Simulation summary

Formula & Symmetry & System & Functional & Result \\
\hline
ScZrNb3C3N2 & R3m & spin-orbit: if heavy & r2SCAN & ω_log (r2SCAN, with any SOC correction) 22.1 meV; clean-limit λL (r2SCAN, SOC-corrected where applicable) 67 nm; ξ_clean (r²SCAN, incl. spin-orbit coupling correction, if any) 21 nm; spread of the SC gap Δ(k) over the FS (r2SCAN, incl. any SOC correction) 56 %; λ × mean-squared phonon energy from r2SCAN (SOC correction included, if any) 1310 meV² \\
Ti3Nb2C3N2 & R-3m & spin-orbit: if heavy & r2SCAN & ω_log (r2SCAN, with any SOC correction) 32.6 meV; clean-limit λL (r2SCAN, SOC-corrected where applicable) 42 nm; ξ_clean (r²SCAN, incl. spin-orbit coupling correction, if any) 51 nm; spread of the SC gap Δ(k) over the FS (r2SCAN, incl. any SOC correction) 33 %; λ × mean-squared phonon energy from r2SCAN (SOC correction included, if any) 1293 meV² \\
Rb4CaP & P-3m1 & - & r2SCAN & ω_log (r2SCAN, with any SOC correction) 3.4 meV \\
KBaCu & P-3m1 & spin-orbit: if heavy & r2SCAN & ω_log (r2SCAN, with any SOC correction) 7.4 meV; λ⟨ω²⟩ 18 meV² \\
Zn2GaAl2 & I4/mmm & spin-orbit: if heavy & r2SCAN & ω_log (r2SCAN, with any SOC correction) 14.2 meV; clean-limit λL (r2SCAN, SOC-corrected where applicable) 23 nm; ξ_clean (r²SCAN, incl. spin-orbit coupling correction, if any) 559 nm; spread of the SC gap Δ(k) over the FS (r2SCAN, incl. any SOC correction) 56 %; λ × mean-squared phonon energy from r2SCAN (SOC correction included, if any) 223 meV² \\